{"formula": "carbon vacancy close to the interface between a SiO2 overlayer and 4H-SiC(11-20)", "case": "6.9 Å into the 4H-SiC from interface 1, at a site bonded to 4 Si", "xc": "HSE06", "remark": "one site in one model", "spin-only total magnetic moment of the supercell, charge state +1 [μB]": 1, "minimum silicon–silicon separation across the vacancy in the +1 charge state [Å]": 3.01, "maximum Hirshfeld spin moment on a single atom (Si), charge state +1 [μB]": 0.14}
{"formula": "interstitial O near the a-Al2O3/a-InGaZnO4 interface", "case": "4.1 Å into the amorphous InGaZnO4 from interface 2, bonded to 1 Ga + 1 O + 1 Zn at charge 0, bonded to 1 Al + 2 In + 1 Zn at charge -2", "xc": "HSE06", "remark": "one site in one model; its depth differs with its charge", "spin-only total magnetic moment of the supercell, charge state -2 [μB]": 0.00, "length of the shortest bond formed by the O atom, with Al, charge state -2 [Å]": 1.901, "partial charge of the oxygen atom from intrinsic atomic orbitals, charge state -2 [e]": -0.98}